| crystal | case | method | angle of the mode eigenvector to a ⟨111⟩ axis at the defect's fluorine atom [degrees] |
|---|---|---|---|
| fluorite calcium fluoride | F–H defect pair (F_{i}–H_{i}), charge 0, C3v symmetry, local vibrational mode: the 3rd highest of 4 | DFT-r2SCAN | 1 |